Computed values

Task: estimate the DFT (r2SCAN) result for monoclinic Sc₂Zr₂O₇ in C2/m, monoclinic.
Answer: m*_pol (electron) 2.3 mₑ

Task: estimate the DFT (r2SCAN) result for Ag2RhV2Se6 in P-1.
Answer: electron density-of-states effective mass 2.0 mₑ, NC (300 K) 7e+19 cm^-3, separation between the lowest conduction band and the next one of the same spin 0.07 eV, separation between Ec↑ and Ec↓ 0.53 eV, mh* 0.75 mₑ and hole DOS effective mass 0.68 mₑ